At the PBE level, WO3 (P4/nmm) (remark: without LO-TO splitting) shows a highest zone-center phonon of 1011 cm⁻¹.
According to PET-OMat-S (machine-learned potential), ScCo6InN2 (P4/mmm) (remark: without LO-TO splitting) has a highest zone-center phonon of 588 cm⁻¹.
At the MACE-MPA-0 (machine-learned potential) level, rhombohedral V2Nb2MoC5 (R-3m) (remark: without LO-TO splitting) shows a highest zone-center phonon of 629 cm⁻¹.
At the MACE-MPA-0 (machine-learned potential) level, HfTiNb2O8 (C222) (remark: without LO-TO splitting) shows a highest zone-center phonon of 567 cm⁻¹.